First-principles data

Q: What does r2SCAN give for an interstitial O2 molecule in amorphous In-Zn oxide (In:Zn = 1:5) (at a site beside a void where it rests at charge 0 as a triplet O2 molecule, with O bonded to Zn at 2.35 Å, Zn at 2.46 Å, and O bonded to Zn at 2.43 Å) (remark: a learned potential made the glass; not checked against measurements, and a related check on crystals missed; one site in one model)?
A: The E_CBM - E(0/2-) is 0.35 eV, the E_CBM - E(0/-) is 0.44 eV and the E_CBM - E(-/2-) is 0.26 eV.

Q: What does HSE06 (relaxed in HSE06) give for hydrogen interstitial defect in amorphous In-Ga-Zn oxide of metal composition In:Ga:Zn = 2:3:1 (averaged over sites) (remark: a learned potential made the glass; not checked against measurements; the RPA puts such levels lower in energy)?
A: The charge transition level ε(+1/-1) below the CBM with the -1 state restricted to the hydride is -0.80 eV.